rhombohedral Bi2Te3 (R-3m), +1.5% uniaxial strain along [11-20] | r2SCAN+rVV10 | theoretical bandgap energy: 0.6 eV; vs lab value: unstrained Bi2Te3 (tellurobismuthite, R-3m): band gap 0.15 eV